ZnGeAl (P4mm) by PET-MAD-S 1.6 (machine-learned potential) (remark: without LO-TO splitting) → highest Γ-point phonon frequency 287 cm⁻¹
ordered Ge₁.₅Si₁.₅N₄ (P6̄), [0001] axis strained uniaxially by +1% by PBE0@PBE → calculated band gap 5.41 eV
In₄NPAs₂ (Pm), Pm-type order, 46% pairs of dissimilar atoms by WC (remark: doubtful: it includes the strain energy of another functional's geometry) → energy relative to the Pm ordering with 62% unlike pairs 19.67 meV atom⁻¹
InGa2NAs2 (P3m1) by PET-OMAD-S (machine-learned potential) → bulk modulus B 73 GPa
Zr₄Pt₃NiGe₄ (R3m) by r2SCAN meta-GGA → density 9.510 g cm⁻³, avg. NN distance rNN 2.607 angstrom, length of lattice vector a 4.313 angstrom, c lattice constant 42.25 angstrom, Zr-site bond distance averaged over the first neighbor shell 2.736 angstrom
Na3As-type Na₃Sb by r2SCAN meta-GGA → harmonic average of the effective mass of holes over crystal directions 0.352 m_0
ordered MnS₀.₅Se₀.₅ (C222), sheared by +2.25% between the [001] and [100] axes by RPBE → total magnetic moment per atom 0.00 μ_B/atom
MgGeO2 (Amm2), at 10 GPa by DFT (PBEsol) → d_max from Ge to its first coordination shell 2.129 angstrom, volume change -8.810 %